hydroxylated MgO(111), with 13.1 bridging OH per nm², after replacing 6.6 OH per nm² by Cl (0.92 nm² cell) was studied in r2SCAN+rVV10, where its mean Bader charge per added chlorine atom bonded to 3 Mg equals -0.87 e and its average Cl–Mg bond length of added Cl bonded to 3 Mg equals 2.434 Å.

Within r2SCAN+rVV10, a rearranged form of bare β-Ga2O3(010), after adsorbing 5.1 HBr per nm² (1.37 nm² cell) (remark: a rebuilt layer, which a real surface needn't reach) is found to have a mean Bader charge per added hydrogen atom bonded to 1 O of 0.62 e and an average H–O bond length of added H bonded to 1 O of 0.984 Å.

Within r2SCAN+rVV10, Mo(110)-(2×1)-O (0.5 ML, threefold hollow sites) after adsorption of 10.7 Cl atoms/nm² (1.12 nm² surface cell) (remark: a rebuilt layer, which a real surface needn't reach) is found to have a mean Bader charge per added chlorine atom bonded to 3 Mo of -0.53 e and an average Cl–Mo bond length of added Cl bonded to 3 Mo of 2.500 Å.

the α-quartz SiO$_2$(0001) surface bearing 9.7 geminal silanols per nm², with 0.7 OH per nm² then replaced by Cl (1.44 nm² surface cell) was studied in r2SCAN+rVV10, where its mean Bader charge per added chlorine atom bonded to 1 Si equals -0.77 e and its average Cl–Si bond length of added Cl bonded to 1 Si equals 2.051 Å.

4H-SiC(0001), with one H on each top Si atom, after adsorbing 2.0 O per nm² (0.98 nm² surface cell) was studied in r2SCAN+rVV10 (remark: a rebuilt layer, which a real surface needn't reach; on the hexagonally stacked one of this polytype's two terraces), where its mean Bader charge (added O bonded to 1 H and 1 Si) equals -1.45 e, its mean O-Si bond length (added O bonded to 1 H and 1 Si) equals 1.650 Å and its mean O-H bond length (added O bonded to 1 H and 1 Si) equals 0.964 Å.

Within r2SCAN+rVV10, initially bare monoclinic HfO2(-111), after adsorbing 3.1 HBr per nm² (1.31 nm² cell) (remark: a rebuilt layer, which a real surface needn't reach) is found to have a mean Bader charge per added hydrogen atom bonded to 1 O of 0.61 e and an average H–O bond length of added H bonded to 1 O of 0.972 Å.

Within r2SCAN+rVV10, an otherwise bare amorphous InGaZnO$_4$ slab carrying 6.0 adsorbed HBr per nm² (1.16 nm² surface cell) (remark: a rebuilt layer, which a real surface needn't reach; one patch of a glass that a learned potential made) is found to have a mean Bader charge per added bromine atom bonded to 1 Ga of -0.52 e and an average Br–Ga bond length of added Br bonded to 1 Ga of 2.304 Å.

HCl-exposed β-Si$_3$N$_4$(0001) with 6.0 NH$_2$/nm² and 6.0 NH/nm², after 2.7 HCl/nm² had adsorbed (1.50 nm² surface cell) was studied in r2SCAN+rVV10, where its mean Bader charge (added Cl held by hydrogen bonds alone) equals -0.77 e.

initially clean rutile TiO$_2$(110) with 1.7 adsorbed HBr molecules per nm² (1.15 nm² surface cell) was studied in r2SCAN+rVV10 (remark: sensitive to the slab's thickness), where its mean Bader charge per added hydrogen atom bonded to 1 O equals 0.62 e and its average H–O bond length of added H bonded to 1 O equals 0.972 Å.

Within r2SCAN+rVV10, Si0.5Ge0.5(100)-(2×1), with one H on each dimer atom, after adsorbing 0.8 HCl per nm² (1.23 nm² cell) (remark: a rebuilt layer, which a real surface needn't reach; one random arrangement of the alloy) is found to have a mean Bader charge per added hydrogen atom bonded to 1 Si of -0.67 e and an average H–Si bond length of added H bonded to 1 Si of 1.494 Å.

Within r2SCAN+rVV10, initially clean Ag(100) after adsorption of 9.0 Cl atoms per nm² (1.33 nm² surface cell) (remark: a rebuilt layer, which a real surface needn't reach) is found to have a mean Bader charge per added chlorine atom bonded to 3 Ag of -0.53 e and an average Cl–Ag bond length of added Cl bonded to 3 Ag of 2.578 Å.

initially clean Al(100) after adsorption of 9.4 O atoms per nm² (1.27 nm² surface cell) was studied in r2SCAN+rVV10 (remark: a rebuilt layer, which a real surface needn't reach), where its mean Bader charge per added oxygen atom bonded to 3 Al equals -1.78 e and its average O–Al bond length of added O bonded to 3 Al equals 1.853 Å.

Within r2SCAN+rVV10, H-covered RuAl(110) at a coverage of 8.0 H atoms/nm², starting from the clean surface (1.00 nm² surface cell) (remark: r2SCAN+rVV10's magnetism here may be an artefact) is found to have a mean Bader charge (added H bonded to 1 Al and 2 Ru) of -0.42 e, a mean H-Ru bond length (added H bonded to 1 Al and 2 Ru) of 1.826 Å and a mean H-Al bond length (added H bonded to 1 Al and 2 Ru) of 1.976 Å.

initially bare α-Al$_2$O$_3$(0001) with 0.7 × 10¹⁴ O atoms/cm² each replaced by 2 Br (1.37 nm² surface cell) was studied in r2SCAN+rVV10, where its mean Bader charge per added bromine atom bonded to 1 Al equals -0.82 e and its average Br–Al bond length of added Br bonded to 1 Al equals 2.261 Å.

Within r2SCAN+rVV10, hydroxylated rutile SnO2(110), with 4.7 terminal OH and 4.7 bridging OH per nm², after adsorbing 4.7 HF per nm² (1.29 nm² surface cell) (remark: sensitive to the slab's thickness) is found to have a mean Bader charge per added fluorine atom bonded to 1 Sn of -0.76 e and an average F–Sn bond length of added F bonded to 1 Sn of 1.969 Å.

Within r2SCAN+rVV10, initially bare TiN(100), after adsorbing 22.4 H per nm² (0.71 nm² cell) (remark: a rebuilt layer, which a real surface needn't reach) is found to have a mean Bader charge per added hydrogen atom bonded to 1 N of 0.40 e and an average H–N bond length of added H bonded to 1 N of 1.021 Å.